DFT results

WSSe/ZrSe2 bilayer was studied in HSE06 with r²SCAN's spin-orbit shift, where its computed bandgap of ZrSe2 equals 1.075 eV and its computed bandgap of WSSe equals 1.904 eV.

PtTeS/MoSTe bilayer was studied in HSE06 with r²SCAN's spin-orbit shift (remark: unreliable, as it has next to no gap), where its computed bandgap of MoSTe equals 1.490 eV and its computed bandgap of PtTeS equals 1.230 eV.